LiCaCu4 (Cmmm), +1.5% biaxial strain in the (100) plane by GGA-PBE -> longest distance from Cu to its first shell of neighbours 3.057 Å, strain normal to the (100) plane -1.072 %
Mg2AsI (R3m), +3% uniaxial strain along [11-20], other dimensions held by GGA-PBEsol -> energy relative to the unstrained cell 4.697 meV/atom, uniaxial stress, positive in tension 1.595 GPa